Calculations on the (11-20) surface of Y4RuCu2Zn in R-3m (4.9 Å film) with DFT-HSE06 yield a DOS near EF (about ±0.2 eV) of 0.666 states/eV per atom.
Calculations on GeBi2Se4 in R-3m with DFT-r2SCAN (remark: doubtful: it includes the strain energy of another functional's geometry) yield a formation enthalpy of -0.3 eV atom⁻¹.
Calculations on PbBiO2F in P21/m with SevenNet-l3i5 (machine-learned potential) yield a K0 of 48 GPa.
With DFT-HSE06, we obtain for Bi substituting for Sn in Al2SnWO8 in Cm (1 in 4) an energy of substitution of 3.3 eV.
With DFT-HSE06, we obtain for the (100) surface of RbKSb2S4 in C2 (15.2 Å film) a conduction band minimum below the vacuum level of 2.5 eV.
Calculations on a neutral zirconium vacancy (V_{Zr}) in Zr2S in P63/mmc (supercell of 24 atoms) with DFT-HSE06 yield a DOS near EF (about ±0.4 eV) of 0.387 states/eV per atom.
With DFT-r2SCAN, we obtain for the (10-10) surface plane of BaPd2Ga in P63/mmc (11.4 Å thick) a DOS near EF (about ±0.2 eV) of 0.645 states/eV per atom.
With DFT-PBEsol, we obtain for the (11-20) surface plane of YPdAs in P63mc (4.3 Å thick) a calculated electronic band gap of 0.7 eV.
With mBEEF, we obtain for BaHfAs2 in R-3m (remark: doubtful: it includes the strain energy of another functional's geometry) a formation enthalpy of -1.2 eV atom⁻¹.
Calculations on a neutral cadmium vacancy (V_{Cd}) (next to 1 S and 3 Se) in Cd3Zn3TeS3Se2 in Cm (36-atom host supercell, chemical potentials taken from the elemental phases) with DFT-HSE06 (remark: doubtful: it includes the strain energy of another functional's geometry) yield an E_f of 4.2 eV.
Calculations on a neutral native magnesium interstitial (Mg_{i}) in Mg2Sc2Cu in I4/mmm (supercell of 25 atoms) with DFT-HSE06 (remark: doubtful: the average over energy may be far from the value at the Fermi level itself, and can even change the other way) yield a DOS near EF (about ±0.4 eV) of 0.534 states/eV per atom.
Calculations on antimony at the magnesium position (Sb_{Mg}) in Mg2Cd3STe4 in Cm (1 out of 6) with DFT-PBEsol yield an energy of substitution of 3.2 eV.
With GAM, we obtain for the (11-20) surface plane of Sr2CN2F2 in P-3m1 (4.0 Å thick) a calculated minimum direct energy gap of 2.936 eV.
Calculations on the (10-11) surface plane of Ti2Se3 in R-3c (5.2 Å thick) with optPBE-vdW (remark: doubtful: the gap is so narrow that the bands may be crossed or inverted) yield a calculated electronic band gap of 0.1 eV.
Calculations on the (100) surface plane of Ag4Al5 in P-1 (16.1 Å thick) with HSE12 (remark: doubtful: it includes the strain energy of another functional's geometry) yield a surface energy per unit area of 1.0 J/m2.
With BEEF-vdW, we obtain for a neutral rhodium vacancy (V_{Rh}) (site 3 of 3) in Rh5Sn in Cmmm (36-atom cell, Rh-rich growth conditions) (remark: doubtful: it includes the strain energy of another functional's geometry) an E_f of 1.3 eV.